Calculated properties

formula & system & method & remark & result \\
\hline
amorphous oxide of Ga and Zn in the atomic ratio 1:5 & Zn atom (bonded to 4 O at 1.94 to 2.02 Å) (the lower in coupling of 2 such), quenched sample no. 6, free of defects & r²SCAN with semicore states & such values missed their lab check; a learned potential made the glass & ⁶⁷Zn quadrupolar coupling constant C_Q 10.4 MHz \\
(001) surface of SnF₄ & reaction Sn(SCH3)* + 3 F* → Sn vacancy + SnF3(SCH3)(g) at a top Sn atom (originally bonded to 6 F), 1.65 nm² supercell & ωB97M-V//r²SCAN+rVV10 & not checked against measurements & desorption energy of the volatile etch product 4.44 eV \\